{"formula": "Be6BCl3F12", "sg": "#160", "xc": "r²SCAN", "shear modulus [GPa]": 19, "Young's modulus [GPa]": 48}
{"formula": "LiZn5Ti12O30", "sg": "#8", "xc": "r²SCAN", "shear modulus [GPa]": 63, "Young's modulus [GPa]": 167}